A (110) slab of Ti₄TaAl₅ [P4/mmm] (t_film = 7.9 Å) was studied in AM05, where its work function equals 3.7 eV.
NaLiRa₂Ag₂As₄ [C222] was studied in HSE06 hybrid DFT, where its theoretical band gap equals 0.0 eV.
Within HSE06 hybrid DFT, rock salt indium(III) arsenide is found to have a density of states within about 0.4 eV of the Fermi level of 0.489 states/eV per atom.
Within MACE-MPA-0 (machine-learned potential), Hf₆GaSb₂ [P-62m] is found to have an elastic constant C44 of 78.09 GPa, a Poisson's ratio (Hill average) of 0.312, a longitudinal speed of sound in a polycrystal of 3.967 km/s, a transverse speed of sound in a polycrystal of 2.075 km/s and an elastic Debye temperature of 250.6 K.